Simulation summary

We ran r2SCAN meta-GGA on triclinic Na<sub>4</sub>P<sub>4</sub>O<sub>12</sub>·4H<sub>2</sub>O and found that its effective electron mass at 18° to the [1−10] direction is 0.58 m0 and its electron effective mass perpendicular to that direction is 0.54 m0.
When tetragonal strontium aluminum molybdenum oxide Sr<sub>2</sub>AlMoO<sub>6</sub> [I4/mmm] is calculated with r2SCAN+U, the in-plane (ab) electron effective mass is 1.4 m0 and the m<sub>e</sub>* along c is 0.81 m0.
We ran r2SCAN meta-GGA on perovskite TiCaO<sub>3</sub> [Pnma] and found that its electron m* (∥ b) is 0.75 m0, its electron mass parallel to the a-axis is 1.0 m0 and its m<sub>e</sub>* along c is 1.1 m0.
When LuMg2MnH8 [P-3m1, trigonal] is calculated with r2SCAN meta-GGA, the in-plane (ab) electron effective mass is 0.52 m0 and the m<sub>e</sub>* along c is 1.2 m0.